First-principles data

- orthorhombic K3GaSb2 (#72): HSE06 theoretical energy gap 1.3 eV
- YVO4 (I41/amd): G0W0 with spin-orbit coupling theoretical energy gap 5.2 eV; vs observed: band gap 3.5 eV